Simulation summary

Calculations on hexagonal La2Ni3Si in P-6m2 with r2SCAN yield a density of states within about 0.2 eV of the Fermi level of 0.659 states/eV per atom, a Drude plasma energy (mean over directions) of 2.902 eV, a Drude plasma energy (in the basal plane) of 3.186 eV, a Drude plasma energy (along c) of 2.228 eV, a resistivity times mean free path, ρλ (mean over directions) of 20.40 10⁻¹⁶ Ω m² and a resistivity times mean free path, ρλ (in the basal plane) of 16.76 10⁻¹⁶ Ω m².
With PBEsol, we obtain for hexagonal Y3CuAl3Ge2 in P-62m a density of states within about 0.2 eV of the Fermi level of 0.446 states/eV per atom, a shear modulus (Hill average) of 59.02 GPa, a Young's modulus (Hill average) of 145.3 GPa, an elastic constant C11 of 146.0 GPa, an elastic constant C12 of 58.23 GPa and an elastic constant C13 of 58.74 GPa.
Calculations on tetragonal SrRuIrAs2 in I-4m2 with r2SCAN yield a density of states within about 0.2 eV of the Fermi level of 0.344 states/eV per atom, a Drude plasma energy (mean over directions) of 3.453 eV, a Drude plasma energy (in the basal plane) of 3.796 eV, a Drude plasma energy (along c) of 2.635 eV, a resistivity times mean free path, ρλ (mean over directions) of 22.03 10⁻¹⁶ Ω m² and a resistivity times mean free path, ρλ (in the basal plane) of 19.29 10⁻¹⁶ Ω m².
Calculations on orthorhombic CaRuZn in Imma with N12 yield a density of states within about 0.2 eV of the Fermi level of 0.617 states/eV per atom.
With PBEsol, we obtain for Zr2BS MAX phase a density of states within about 0.2 eV of the Fermi level of 0.453 states/eV per atom.
Calculations on rhombohedral Cu2PbCl6 in R3 with r2SCAN+D3(BJ) yield a density of states within about 0.2 eV of the Fermi level of 0.520 states/eV per atom.
Calculations on orthorhombic lanthanum nickel carbide (LaNiC2) in Amm2 with r2SCAN yield a density of states within about 0.2 eV of the Fermi level of 0.481 states/eV per atom, a mean Fermi velocity of 3.056 10⁵ m/s, a shear modulus (Hill average) of 82.51 GPa, a Young's modulus (Hill average) of 207.0 GPa, a Poisson's ratio (Hill average) of 0.254 and a longitudinal speed of sound in a polycrystal of 6.151 km/s.
Calculations on tetragonal Ti4ZrN4 in I4/m (-4.5% biaxial strain in the (001) plane) with r2SCAN (remark: doubtful: the average over energy may be far from the value at the Fermi level itself, and can even change the other way) yield a density of states within about 0.2 eV of the Fermi level of 0.420 states/eV per atom.